Calculated properties

Ge2SiN4 (P21/m), -0.75% biaxial strain in the (001) plane / PBEsol / strain-induced change in total energy: 1.712 meV atom⁻¹ / mean biaxial stress (tension positive): -2.968 GPa
Ga6NP5 (#21), +2.4% biaxial strain in the (001) plane, other dimensions held / PET-OMat-S (machine-learned potential) / strain-induced change in total energy: 12.34 meV atom⁻¹ / mean biaxial stress (tension positive): 4.120 GPa
Na2CuF4 (#14), +2% uniaxial strain along [010] / SevenNet-l3i5 (machine-learned potential) / strain-induced change in total energy: 0.661 meV atom⁻¹ / uniaxial stress (tension positive): 0.839 GPa
NiAg2Hg (#12), +1.6% biaxial strain in the (100) plane, other dimensions held / MACE-MPA-0 (machine-learned potential) / strain-induced change in total energy: 5.696 meV atom⁻¹ / mean biaxial stress (tension positive): 3.174 GPa